| compound | space group | system | functional | magnetic moment of Mn [μB] | magnetic moment of Cl [μB] |
|---|---|---|---|---|---|
| Cu (copper) | Fm-3m | Mn_Cu–Cl_Cu defect pair, 108-site supercell, pair separation 4.99 Å, ideal site separation 5.05 Å, 1 common host neighbor | DFT-r2SCAN | 3.92 | 0.00 |